1. monoclinic Al2As3Ga [C2/m], neutral As-on-Ga antisite (As(Ga)), vs. pure elements, 30 atoms/cell: PET-MAD-S 1.6 (machine-learned potential) E_f 0.5 eV
2. FeSi2 [P4/mmm], neutral B interstitial, 24-atom cell, from the pure elements: DFT (PBE) E_f 2.6 eV
3. In4PAs2Sb [Pmm2], neutral P-on-Sb antisite, 32-atom cell, from the pure elements: MACE-MPA-0 (machine-learned potential) E_f -0.2 eV
4. tetragonal CHfNTi [P4/mmm], neutral vacancy on the Ti sublattice (V(Ti)), -1% biaxial strain in the (001) plane of the ordered structure, 32-atom supercell, referenced to the pure elements: DFT (PBE) (remark: doubtful: it includes the strain energy of another functional's geometry) E_f 5.5 eV
5. trigonal ordered Sn0.5Ge0.5 [P3m1], neutral Sn-on-Ge antisite (Sn(Ge)) (site 1 of 3), in the germanium-rich limit, using a cell of 24 atoms: DFT (r2SCAN) E_f -0.1 eV
6. tetragonal CuIn2O4 [I41/amd], neutral vacancy on the In sublattice (V(In)), vs. pure elements, 28 atoms/cell: PET-OMat-S (machine-learned potential) E_f 5.8 eV
7. MnCoNi6 [P4/mmm], neutral Ni-on-Co antisite, 32-atom cell, from the pure elements: MACE-MPA-0 (machine-learned potential) E_f 0.0 eV
8. NbW2MoSe8 [Pmm2], neutral Se-on-W antisite (site 2 of 2), 24-atom cell, from the pure elements: DFT (PBE) (remark: doubtful: it includes the strain energy of another functional's geometry) E_f 5.0 eV
9. trigonal ordered Mg2Ge0.5Si0.5O4 [P3m1], neutral native Si interstitial (Si(i)), vs. pure elements, 28 atoms/cell: DFT-LDA (remark: doubtful: it includes the strain energy of another functional's geometry) E_f 2.8 eV
10. cubic MoNbRuTi [F-43m], neutral Ru-on-Ti antisite (Ru(Ti)), vs. pure elements, 32 atoms/cell: PET-MAD-S 1.6 (machine-learned potential) E_f 0.3 eV
11. tetragonal Hf2IPSi2 [P4mm], neutral vacancy on the Hf sublattice (V(Hf)) (next to 4 P and 4 Si), vs. pure elements, 24 atoms/cell: SevenNet-0 (machine-learned potential) E_f 4.7 eV
12. tetragonal CuIr [P4/mmm], neutral vacancy on the Ir sublattice (V(Ir)), in the copper-rich limit, using a cell of 32 atoms: DFT (r2SCAN) E_f 0.9 eV